Simulation summary

SiO2(101) (α-cristobalite, 4.9 single silanols/nm²), band of the antisymmetric Si-Cl stretch of Cl bonded to Si (2 modes per cell) at the reacting site after the step O-H* + Si(nPr)Cl3 → O-SiCl3* + C3H8, lateral cell size 1.6 nm² by r2SCAN+rVV10 (remark: the product may have lower forms) -> mean length of the stretching bonds 2.024 Å, Cartesian force constant between the bond's two atoms (along the bond) 15.8 eV/Å²
amorphous Si3N4 with 4.3 NH2 and 4.3 NH per nm², band of the antisymmetric N-H stretch of weakly hydrogen-bonded NH2 bonded to Si (mixed with the symmetric N-H stretch of hydrogen-bonded NH2 bonded to Si; one mode per cell), 1.2 nm² cell by PBEsol (remark: one small patch, and a learned potential made the glass) -> mean length of the stretching bonds 1.029 Å
Si(100)-(2×1), with one H on each dimer atom, band of the Si-H stretch of SiH bonded to three Si (4 modes per cell) at the reacting site before the step Si-H* + RuCp2 → Si-Ru(C5H5)* + CpH, 1.2 nm² cell by rev-vdW-DF2 -> mean length of the stretching bonds 1.505 Å
hydroxylated α-Al2O3(0001) with a bridging OH density of 15.3 nm⁻², band of the O-H stretch of weakly hydrogen-bonded OH bonded to two Al (one mode per cell) at the reacting site after the step O-H* + HfI4 → O-HfI3* + HI, lateral cell size 1.4 nm² by r2SCAN+rVV10 (remark: the product may have lower forms) -> mean length of the stretching bonds 0.962 Å, Cartesian force constant between the bond's two atoms (along the bond) 48.2 eV/Å², hydrogen-bond length from H to I 2.73 Å